{"formula": "trigonal Na3Ag3Mn3Te5S", "sg": "P3", "case": "long dopant–dopant distance", "xc": "r2SCAN+rVV10", "remark": "not the ground state", "M_tot per cell [μ_B]": 30, "largest local spin magnetic moment μ_spin [μ_B]": 4.484}
{"formula": "NaSrAs", "sg": "F-43m", "case": "neutral Li interstitial, 24-atom cell", "xc": "AM05", "remark": "doubtful", "M_tot per cell [μ_B]": 0.333, "largest local spin magnetic moment μ_spin [μ_B]": 0.021}